Computed values

r²SCAN run on As substituting for Si at the Σ5 (210)[001] symmetric tilt grain boundary in diamond-cubic Si, substituting for Si 3.6 Å from the boundary plane, charge +1, one solute atom per 0.99 nm² (remark: not checked against measurements; no finite-size charge correction) finished: segregation energy from a substitutional site in bulk Si (negative if bound) = 0.02 eV